Computed values

At the r2SCAN+rVV10//rev-vdW-DF2 level, the reaction Si(CH3)2(OC(CF3)(CHC(CF3)(O)))* → hfac* + Si(CH3)2* on Ru(0001) (hfac: hexafluoroacetylacetonate) (remark: the same calculation in rev-vdW-DF2 missed its lab check) shows an intrinsic activation energy of the surface step, from the adsorbed reactant of 0.44 eV.